First-principles data

1. Os-Al compound Os2Al3 (No. 139), (001)-oriented surface: r2SCAN surface energy σ 1.53 J m-2
2. calcium ruthenium silicide CaRu2Si2 (No. 139): r2SCAN crystallographic density D_x 5.88 g/cm3, decomposition energy ΔE_d (compound minus competing phases) -91 meV per atom, DOS at E_F 0.28 per eV per atom
3. FeOCl-type TiNBr: r2SCAN+D4 formation energy from the elements -1.65 eV per atom
4. copper chromium selenide Cu2Cr5Se8 (No. 6): r2SCAN+rVV10 maximum atomic magnetic moment μ_max 3.33 Bohr magnetons, μ_0M_s 0.65 T, magnitude of the spin polarization at the Fermi level 100 %, FM stabilisation energy against the most favourable competing order 5.5 meV per magnetic atom
5. PbBiO2Br (No. 63): PBE formation energy from the elements -1.20 eV per atom
6. MoSI (P-1): r2SCAN+rVV10 magnetization M 0.00 μB per atom
7. Mo4SiP3 (No. 187): r2SCAN shear modulus μ 136 GPa, elastic modulus 339 GPa
8. La4CNTeCl3 (No. 160): HSE06 computed minimum vertical gap between the valence and conduction bands 1.10 eV
9. CeAu4In2 (I4/mmm): PBE magnetization M 0.00 μB per atom
10. manganese fluoride MnF2 (No. 162): r2SCAN+U maximum atomic magnetic moment μ_max 4.30 Bohr magnetons, μ_0M_s 0.50 T, FM stabilisation energy against the most favourable competing order -20.5 meV per magnetic atom [measured: MnF2 (rutile, P42/mnm): ordered moment = 5 μB (for Mn)]
11. PbTa2S3 (P-6m2): r2SCAN V/N 19.8 Å³ per atom
12. chromium fluoride Cr3F8 (No. 2): HSE06 maximum atomic magnetic moment μ_max 3.05 Bohr magnetons, μ_0M_s 0.29 T, FM stabilisation energy against the most favourable competing order -11 meV per magnetic atom
13. LiZn2BO4 (No. 7): r2SCAN crystallographic density D_x 4.72 g/cm3, decomposition energy ΔE_d (compound minus competing phases) 21 meV per atom, E_coh per atom 4.84 eV per atom
14. γ′-Ni3Ga: LDA crystallographic density D_x 9.61 g/cm3, DOS at E_F 1.09 per eV per atom
15. skippenite (Bi2TeSe2) (R-3m): r2SCAN+rVV10 magnetization M 0.00 μB per atom
16. thallium zinc iodide Tl2ZnI4 (No. 4): r2SCAN+rVV10 formation energy from the elements -0.71 eV per atom
17. ZnCo2InSe4 (P-42m): r2SCAN computed VBM–CBM gap 0.00 eV
18. zinc manganese tungsten oxide Zn2MnWO6 (No. 146): r2SCAN+U maximum atomic magnetic moment μ_max 4.11 Bohr magnetons, μ_0M_s 0.00 T, FM stabilisation energy against the most favourable competing order -2 meV per magnetic atom
19. BaSrCuHgO4 (P4mm): r2SCAN V/N 17.4 Å³ per atom
20. manganese platinum silver boride Mn2PtAg5B2 (No. 59): r2SCAN (remark: the magnetic order is undecided) maximum atomic magnetic moment μ_max 2.93 Bohr magnetons, μ_0M_s 0.45 T, magnitude of the spin polarization at the Fermi level 10 %, FM stabilisation energy against the most favourable competing order 0.0 meV per magnetic atom
21. perovskite-type AgTiO2F: r2SCAN V/N 11.5 Å³ per atom
22. samarium silver telluride SmAgTe2 (No. 164): HSEsol (remark: 4f moments left out) magnetization M 0.00 μB per atom
23. zinc sulfide ZnS (No. 220): HSE06 computed minimum vertical gap between the valence and conduction bands 2.98 eV [measured: ZnS (zincblende, F-43m): band gap = 3.8 eV (direct)]
24. NaSi2BO6 (No. 1): r2SCAN formation energy from the elements -2.79 eV per atom